We ran r²SCAN on an O vacancy holding one H (charge +1) in amorphous In-Ga-Zn-O (In:Ga:Zn = 3:1:1) (remark: not checked against measurements; a learned potential made the glass; with the core hole its sign may differ; some sites include a lasting rearrangement of the glass) and found that its 1σ of ΔEB(O 1s, initial state) over 24 sites, each averaged over O within 4 Å of the defect, referenced to those atoms without the defect is 0.08 eV.
When interstitial H (charge +1) in a-Ga-Zn-O (cation ratio Ga:Zn = 5:1) is calculated with r²SCAN (remark: not checked against measurements; a learned potential made the glass; with the core hole its sign may differ; some sites include a lasting rearrangement of the glass), the site-to-site 1σ variation in the initial-state O 1s CLS for 33 sites, each an average over O within 4 Å of the defect other than hydroxyl O, relative to the same atoms without the defect is 0.10 eV.